Simulation summary

| compound | space group | method | calculated band gap E_g [eV] |
|---|---|---|---|
| AlHO2 | R3m | HSE06+D3 | 8.0 |
| elpasolite Br6Cs2NaSc | - | DFT-HSE06 | 4.5 |
| Ba2GaO5Y | Imma | DFT-r2SCAN | 3.4 |
| O3-NaTiS2 | R-3m | DFT-r2SCAN | 0.0 |